Calculated properties

r2SCAN meta-GGA run on TbB₂C₂ in P4/mbm (remark: 4f moments left out) finished: magnetic moment = 0.00 μ_B/atom
r2SCAN meta-GGA run on Hf4Co in Cmcm finished: mass per unit volume = 12.87 g cm⁻³, energy above the lowest-energy combination of other phases = 99 meV atom⁻¹, cohesive energy (E_coh) = 6.10 eV atom⁻¹, N(E_F) = 1.07 per eV per atom
r2SCAN meta-GGA run on Ac₂MnO₅ in Pnma finished: formation energy per atom = -3.13 eV atom⁻¹
r²SCAN+U run on VSbO₅ in C2/c finished: lattice thermal conductivity along the a axis at 300 K from the Boltzmann transport equation with r2SCAN+U = 4.01 W/(m K), b-axis lattice thermal conductivity κ_l at T = 300 K from Boltzmann transport theory at the r²SCAN+U level = 3.34 W/(m K), κ_L along c at 300 K (r2SCAN+U, phonon BTE) = 5.24 W/(m K), maximum directional κ_L at 300 K from the r2SCAN+U phonon Boltzmann transport equation = 5.75 W/(m K), thermal-conductivity-weighted median phonon mean free path Λ_50 at 300 K (Boltzmann transport, r2SCAN with Hubbard U) = 11.4 nm, average κ_L at 300 K without isotope scattering (r2SCAN+U, phonon BTE) = 4.36 W/(m K)
BSE on r²SCAN run on HgPdP₂O₇ in C2/c finished: P K-edge linear dichroism = 0.58 Mb, redshift of the first phosphorus K-edge peak from the conduction band onset by the Bethe-Salpeter equation = -2.6 eV
r2SCAN meta-GGA run on σ-Ta2Al in P42/mnm finished: root mean square Fermi velocity = 2.53 10⁵ m/s, plasma frequency along the a axis = 2.12 eV, b-axis plasma frequency = 2.12 eV, plasma frequency for light polarized along c = 2.58 eV
DFT (PBEsol) run on Y₃Zr₂N₄ in P-3m1 finished: formation energy per atom = -1.68 eV atom⁻¹
r²SCAN, for the best-conducting or the mean polarisation run on Ti3C2Sb in P63/mmc (remark: above a zero of ε1 at 2.20 eV that is too damped to count) finished: lowest plasmon resonance energy (max-conductivity or avg. polarization) = 19.68 eV
Boltzmann equation in PET-MAD, on a structure that the potential relaxed and DFT didn't run on AgMgInSe₃ in Cm, temperature: 300 finished: average κ_L at 300 K (MLIP, BTE) = 1.40 W/(m K), isotropic average of κ_l at 300 K in the absence of isotopic disorder (MLFF-based Boltzmann transport calculation) = 1.42 W/(m K), MLIP-predicted mean relative line width of the phonon modes at 300 K from the Peierls-Boltzmann equation = 4.30 %, relative coherence contribution to the lattice thermal conductivity at 300 K (BTE, machine-learned potential) = 6.00 %, fractional four-phonon scattering rate Γ_4/Γ_tot of heat-carrying phonons at 300 K from the Boltzmann transport equation (BTE) using an ML interatomic potential = 27.0 %, phonon mean free path at which the normalized cumulative κ_L reaches 0.5 (BTE with an MLFF, T = 300 K) = 29.8 nm
PBEsol, from the optical spectrum run on Zr₂SeS₂ in C2/m, wavelength: 555, thickness: 200 finished: plasma frequency of the Drude term = 3.91 eV
r2SCAN meta-GGA run on Co₃GaGe₂ in P6/mmm finished: root mean square Fermi velocity = 3.95 10⁵ m/s, plasma frequency along the a axis = 2.10 eV, b-axis plasma frequency = 2.10 eV, plasma frequency for light polarized along c = 4.66 eV
r2SCAN meta-GGA run on ordered HgTe₀.₇₅S₀.₂₅ in P-4m2 finished: magnetic moment = 0.00 μ_B/atom
G0W0 from r²SCAN, with spin-orbit coupling where it matters, at 300 K run on Ag₂GeO₃ in P2₁2₁2₁ finished: G0W0 electron density-of-states effective mass = 0.39 m_0
r2SCAN meta-GGA run on CsBa₂Bi₂O₇ in I4mm finished: shear modulus G = 39 GPa, Young's modulus (Y) = 103 GPa
r²SCAN, harmonic run on 9R-BaSiO₃, element: Si finished: r2SCAN frequency of the lowest optical mode at Γ (negative values denote imaginary frequencies) = 111 cm^-1, max. phonon frequency at q = 0 (r2SCAN, without NAC) = 802 cm^-1, lowest cell-doubling phonon frequency (r2SCAN, negative if imaginary) = 77 cm^-1, largest-magnitude imaginary frequency in the r2SCAN phonon spectrum (shown as negative, 0 if none) = 0 cm^-1, ω_max (r2SCAN) = 813 cm^-1, r2SCAN phonon frequency averaged over all modes = 395 cm^-1
r²SCANh run on Li₂CdTiO₄ in P2/c finished: static k value = 53.7